Q: What does r2SCAN+rVV10 give for a top Hf atom (originally bonded to 6 F) carrying 1 acac (the surface has 1 F fewer) on amorphous HfF4 (1.39 nm² cell) (remark: one site of one small amorphous model)?
A: The Bader partial charge on the hafnium atom is 2.86 e, the total ligand charge from Bader analysis is -0.55 e, the displacement of the Hf atom away from the surface is 0.10 Å, the shortest hafnium–surface bond length is 2.12 Å and the residual coordination number of the Hf atom to the surface is 4.

Task: estimate the r2SCAN+rVV10 result for a top Hf atom (originally bonded to 6 F) carrying 1 Cl (the surface has 1 F fewer) on (100)-oriented HfF4 surface (surface unit cell of 1.52 nm²).
Answer: Bader partial charge on the hafnium atom 2.82 e, displacement of the Hf atom away from the surface 0.00 Å, shortest hafnium–surface bond length 2.00 Å and residual coordination number of the Hf atom to the surface 5

Q: What does r2SCAN+rVV10 give for a top Hf atom (originally bonded to 4 O and 3 Cl) carrying 2 H (the surface has 2 Cl fewer) on chlorine-terminated m-HfO2(-111) with a Cl surface density of 9.2 nm⁻² (surface unit cell of 1.31 nm²) (remark: includes the strain of a crowded layer)?
A: The Bader partial charge on the hafnium atom is 2.43 e, the total ligand charge from Bader analysis is -1.11 e, the displacement of the Hf atom away from the surface is 1.50 Å, the shortest hafnium–surface bond length is 2.01 Å and the residual coordination number of the Hf atom to the surface is 5.

Q: What does r2SCAN+rVV10 give for a top Hf atom (originally bonded to 6 O) carrying 3 CH3COO (the surface has 3 H on its O atoms) on clean m-HfO2(-111) (surface unit cell of 1.31 nm²) (remark: a state may be metastable)?
A: The Bader partial charge on the hafnium atom is 2.76 e, the total ligand charge from Bader analysis is -2.24 e, the displacement of the Hf atom away from the surface is 0.05 Å, the shortest hafnium–surface bond length is 2.05 Å and the residual coordination number of the Hf atom to the surface is 5.